formula	space group	system	functional	volume [Å³/atom]
Ru4TeSe7	R3	-	r2SCAN+rVV10	18.1
CdZnI4	P-3m1	-	r2SCAN+rVV10	36.2
InO4W	#65	-	r2SCAN+U	12.1
CrO6ScV2	#146	-	HSE06	10.3
Al10CaTe20Zn4	#82	-	HSE06	32.1
Hf2Ta4Os2Rh5Sb5Te2	C2	-	r2SCAN	20.8
Ta2NbN3	P-62m	-	r2SCAN	10.8
Ir2K3Te6Y	#12	-	r2SCAN+rVV10	30.1
BiLa2N	#129	-	r2SCAN+rVV10	27.5
Mo5N3Pd2	#156	no spin	r2SCAN	12.2
ordered ZrGe0.125Si0.875	#11	-	r2SCAN	17.8
PbPtTh	#216	-	r2SCAN+rVV10	26.6
B12CsHf3Ta2	#57	-	r2SCAN	13.0
Hg3Ga2S6	P21	-	r2SCAN	24.1
GaPo2Rb	#15	-	r2SCAN	41.0
Hf5NaS24Sb4Ta3	#149	-	r2SCAN	25.1